Computed values

compound, symmetry, system, theory, remark, result
SnSi₄C₅, "P3m1, trigonal", "In_Sn, 1 out of 4", PBEsol, doubtful, substitutional energy 0.7 eV
Ni₆Pt₂GeSi₃, "Pm, monoclinic", "As_Si (site 1 of 3), 1 out of 6", rev-vdW-DF2, doubtful: it includes the strain energy of another functional's geometry, substitutional energy 1.4 eV
magnesium zinc oxide Mg₂ZnO₃, "Immm, orthorhombic", "(001) surface, film thickness 18.1 Å", PBE, -, conduction band minimum below the vacuum level 2.9 eV
strontium palladium bismuth phosphide SrPd₂BiP, "I4mm, tetragonal", -, PBEsol, -, cell volume per atom 21 A^3/atom
InVC2, R3m, -, LDA, -, electron band mass 0.76 m_e
tantalum tin telluride TaSnTe₄, "P2/m, monoclinic", "sheet, 1-layer slab", PBE+D3(BJ), -, cleaving energy 0.5 J m-2
molybdenum nitride MoN, "P6₃/mmc, hexagonal", "Nb_Mo (site 2 of 2), 1 out of 16", PBE, -, "cell length a 2.864 Å; lattice parameter c 11.43 Å; ⟨dNN⟩ (dopant site, 6-fold coordination) 2.230 Å; change in average atomic volume 0.421 %"
SnGeSi6C8, Cm, -, GFN1-xTB (tight binding), -, cell volume per atom 12 A^3/atom
Al₂NP, "R3m, rhombohedral", "neutral Nᵢ, supercell size: 28 atoms, reference: pure elements", PBEsol, -, formation energy E_f 0.9 eV
HfSiC₂, -, "(11-20) film, ca. 10 Å thick, in the ordered crystal's own setting, outermost Hf sites occupied by V", PBEsol, -, conduction band minimum below the vacuum level 4.4 eV
Re₃Te₂Se₂Br, "P1̄, triclinic", "sheet, 2 ML", PBE+D3(BJ), -, ionization energy 5.7 eV
In4P2AsSb, Cm, -, PBE, -, separation of the closest pair of atoms 2.561 Å